DFT results

crystal	space group	experiment	functional	result
Cs3NaBe2Cl8	P-3m1	-	r2SCAN+rVV10 shifted to the HSE06 gap	refractive index perpendicular to the c axis at 589 nm 1.66; n (E ∥ c, λ = 589 nm) 1.67
orthorhombic RbAgNpTe$_3$	Cmcm	-	r2SCAN+rVV10 shifted to the HSE06 gap	refractive index at 589 nm for light polarized along a 3.21; b-axis refractive index at 589 nm 2.70; n (E ∥ c, λ = 589 nm) 2.93
monoclinic InGa$_2$As$_3$	Cc	-	r2SCAN+rVV10 shifted to the HSE06 gap	589 nm refractive index for polarization 21° off the c-axis 3.81; b-axis refractive index at 589 nm 3.81; refractive index at 589 nm in a direction 40° from the a axis 3.82
rhombohedral Mg$_3$NiCl$_8$	R$\bar{3}$m	-	r2SCAN+U+rVV10 shifted to the HSE06 gap	refractive index perpendicular to the c axis at 589 nm 1.78; n (E ∥ c, λ = 589 nm) 1.74
Bi3O2(AsO4)2	P-1	-	r2SCAN shifted to the HSE06 gap	refractive index at 589 nm for light polarized at 17° to b 1.74; 589 nm refractive index for polarization 43° off the c-axis 1.93; refractive index at 589 nm in a direction 30° from the a axis 2.22
triclinic C$_{13}$H$_9$NO$_4$	P$\bar{1}$	-	r2SCAN+rVV10 shifted to the HSE06 gap	589 nm refractive index for polarization 30° off the c-axis 1.31; refractive index at 589 nm for light polarized at 39° to b 1.41; refractive index at 589 nm in a direction 51° from the a axis 2.16
CeYO2Br2	P4mm	-	r2SCAN+rVV10 shifted to the HSE06 gap	refractive index perpendicular to the c axis at 589 nm 1.95; n (E ∥ c, λ = 589 nm) 1.89
orthorhombic Ba$_2$BiAlS$_5$	Pnma	-	r2SCAN shifted to the HSE06 gap with spin–orbit coupling	refractive index at 589 nm for light polarized along a 2.50; b-axis refractive index at 589 nm 2.60; n (E ∥ c, λ = 589 nm) 2.56
monoclinic Ba$_2$CaF$_8$	Cm	-	r2SCAN shifted to the HSE06 gap	589 nm refractive index for polarization 56° off the c-axis 1.51; b-axis refractive index at 589 nm 1.59; refractive index at 589 nm in a direction 25° from the a axis 2.13
tetragonal BaYCuFeO$_5$	P4mm	-	r2SCAN+U shifted to the HSE06 gap	refractive index perpendicular to the c axis at 589 nm 2.42; n (E ∥ c, λ = 589 nm) 2.07
Pb2Al2Si2O9	Pbcn	-	r2SCAN shifted to the HSE06 gap	refractive index at 589 nm for light polarized along a 1.96; b-axis refractive index at 589 nm 1.97; n (E ∥ c, λ = 589 nm) 1.97
tetragonal Rb$_2$HfBrCl$_5$	I4mm	-	r2SCAN+rVV10 shifted to the HSE06 gap	refractive index perpendicular to the c axis at 589 nm 1.81; n (E ∥ c, λ = 589 nm) 1.83
orthorhombic manganese(II) molybdate	Cmcm	MnMoO4 (C2/m): refractive index = 2.11 (mean index, strongly birefringent)	r2SCAN+U shifted to the HSE06 gap	refractive index at 589 nm for light polarized along a 2.13; b-axis refractive index at 589 nm 2.17; n (E ∥ c, λ = 589 nm) 2.10
monoclinic Cs$_4$MgCdPb$_2$	C2/m	-	r2SCAN shifted to the HSE06 gap with spin–orbit coupling	589 nm index of refraction with vibration direction approximately normal to (100) 2.89; 589 nm refractive index for polarization 9° off the c-axis 3.12; b-axis refractive index at 589 nm 2.44
tetragonal BaCe$_2$ZnS$_5$	I4/mcm	-	r2SCAN shifted to the HSE06 gap	refractive index perpendicular to the c axis at 589 nm 2.57; n (E ∥ c, λ = 589 nm) 2.43
rhombohedral EuGe(BO$_3$)$_2$	R$\bar{3}$	-	r2SCAN shifted to the HSE06 gap	refractive index perpendicular to the c axis at 589 nm 1.91; n (E ∥ c, λ = 589 nm) 1.89
Tl2Ca3Cl8	C2/m	-	r2SCAN shifted to the HSE06 gap with spin–orbit coupling	589 nm refractive index for polarization 9° off the c-axis 1.77; b-axis refractive index at 589 nm 1.77; 589 nm index of refraction with vibration direction approximately normal to (100) 1.79
monoclinic SnSb$_2$F$_8$	C2/m	-	r2SCAN+rVV10 shifted to the HSE06 gap	589 nm refractive index for polarization 39° off the c-axis 1.73; b-axis refractive index at 589 nm 1.79; refractive index at 589 nm in a direction 25° from the a axis 1.83
orthorhombic LiZnAsO$_4$·H$_2$O	Pna2$_1$	-	r2SCAN shifted to the HSE06 gap	refractive index at 589 nm for light polarized along a 1.62; b-axis refractive index at 589 nm 1.62; n (E ∥ c, λ = 589 nm) 1.64
monoclinic Ba$_3$Sn$_2$As$_4$	P2$_1$/c	-	r2SCAN+rVV10 shifted to the HSE06 gap	refractive index at 589 nm in a direction 28° from the a axis 3.56; b-axis refractive index at 589 nm 3.72; 589 nm refractive index for polarization 51° off the c-axis 3.93
tetragonal Nd$_2$Cu$_2$O$_2$SeS	P4mm	-	r2SCAN shifted to the HSE06 gap	refractive index perpendicular to the c axis at 589 nm 2.75; n (E ∥ c, λ = 589 nm) 2.59
monoclinic CsNbSBr$_4$	C2	-	r2SCAN+rVV10 shifted to the HSE06 gap	589 nm refractive index for polarization 46° off the c-axis 2.22; refractive index at 589 nm in a direction 26° from the a axis 2.29; b-axis refractive index at 589 nm 2.35
monoclinic Rb$_2$LaPuSe$_4$	P2/m	-	r2SCAN+rVV10 shifted to the HSE06 gap	RI at 589 nm (close to the ab-plane normal) 2.17; refractive index at 589 nm in a direction 4° from the a axis 2.38; b-axis refractive index at 589 nm 2.46
CsKPuCl6	P-31c	-	r2SCAN+rVV10 shifted to the HSE06 gap	refractive index perpendicular to the c axis at 589 nm 1.66; n (E ∥ c, λ = 589 nm) 1.63
rhombohedral lead zirconium oxide	R$\bar{3}$	PbZrO3 (Pbam): refractive index = 2.18 (at 589 nm, middle principal value)	r2SCAN shifted to the HSE06 gap with spin–orbit coupling	refractive index perpendicular to the c axis at 589 nm 2.30; n (E ∥ c, λ = 589 nm) 2.20
monoclinic NdSBr	P2$_1$/c	-	r2SCAN+rVV10 shifted to the HSE06 gap	589 nm index of refraction with vibration direction approximately normal to (100) 2.24; 589 nm refractive index for polarization 4° off the c-axis 2.37; b-axis refractive index at 589 nm 2.40
rhombohedral ZrZnPN	R$\bar{3}$m	-	r2SCAN shifted to the HSE06 gap	refractive index perpendicular to the c axis at 589 nm 3.72; n (E ∥ c, λ = 589 nm) 3.99
rhombohedral BaCeP$_2$	R$\bar{3}$m	-	r2SCAN+rVV10 shifted to the HSE06 gap	refractive index perpendicular to the c axis at 589 nm 3.27; n (E ∥ c, λ = 589 nm) 3.49
tetragonal KTlBr$_2$	P4/mmm	-	r2SCAN shifted to the HSE06 gap with spin–orbit coupling	refractive index perpendicular to the c axis at 589 nm 2.09; n (E ∥ c, λ = 589 nm) 2.10
CdI2-type magnesium diiodide	-	-	r2SCAN+rVV10 shifted to the HSE06 gap	refractive index perpendicular to the c axis at 589 nm 2.15; n (E ∥ c, λ = 589 nm) 2.11
tetragonal Sr$_2$BeSi$_2$O$_7$	P$\bar{4}$2$_1$m	-	r2SCAN shifted to the HSE06 gap	refractive index perpendicular to the c axis at 589 nm 1.66; n (E ∥ c, λ = 589 nm) 1.69
C3H8NaO6P	P21/c	-	r2SCAN+rVV10 shifted to the HSE06 gap	refractive index at 589 nm in a direction 8° from the a axis 1.56; b-axis refractive index at 589 nm 1.60; RI at 589 nm (close to the ab-plane normal) 1.61